Al1 O3 Pb1 (P3̄1m), -0.5% uniaxial deformation along [112̄0]; HSE06; volume: 15 Å³ per atom
PdPtCl6 (R-3); PBEsol; volume: 21 Å³ per atom
CaGa4P4S (R3m); PBEsol (remark: doubtful); mean electronic relative permittivity: 9.538; long-wavelength refractive index (mean over directions): 3.088
F4 H2 In1 K1 (I422); PBEsol; formation energy: -2.0 eV per atom
Mn1 Mo1 N2 (P6₃/mmc); HSE06 (remark: not the ground state); lowest optical phonon at the zone centre (negative if imaginary): 92.66 cm⁻¹
Ti2SnC (R3m); PBEsol; volume: 15 Å³ per atom
Ag1 As1 La1 (P6₃/mmc); r²SCAN+D3(BJ); volume: 23 Å³ per atom
Ag1 Cu1 (P6/mmm), in the CuIn lattice; r2SCAN; mean distance to the nearest neighbour: 2.679 Å; mean distance from the Ag site to its first shell of neighbours: 2.793 Å